Calculated properties

Q: What does r²SCAN give for FeTeCl7 (P1) (at 8 GPa)?
A: The largest spin moment on one atom is 3.803 μB.

Q: What does HSE06 give for Zr4GaSi (I422) (at 6 GPa)?
A: The calculated band gap is 0.0 eV.

Q: What does PBEsol give for KFr₃Br₄ (Cmmm) (under uniaxial strain of +1.5% in the [010] direction)?
A: The volume is 46 Å³/atom.

Q: What does r²SCAN give for a sheet of PuCl3?
A: The ionization potential is 6.0 eV.

Experimentally, unstrained Se (hexagonal tellurium structure) has a band gap of 1.8 eV (298 K).
Task: estimate the CAM-B3LYP result for Se (C222₁) (under uniaxial strain of +0.5% in the [100] direction).
Answer: calculated band gap 4.4 eV

Q: What does OFR2 give for Ag₃Pt₂Sc₂Hf (Amm2) (pressurized to 5 GPa)?
A: The calculated band gap is 0.0 eV.

Task: estimate the PBEsol result for Pb₇Se₃Te₄ (R3̄m) (under uniaxial strain of +1.6% in the [0001] direction).
Answer: hole mass (harmonic mean over directions) 0.104 m_e, energy relative to the unstrained cell 1.051 meV/atom and uniaxial stress, positive in tension 0.695 GPa

Q: What does r²SCAN+rVV10 give for ordered Hf₀.₅Zr₀.₅CuGa (P6̄m2) (P6̄m2 site ordering, fraction of unlike pairs = 25%)?
A: The density of states within about 0.4 eV of the Fermi level is 0.467 states/eV per atom.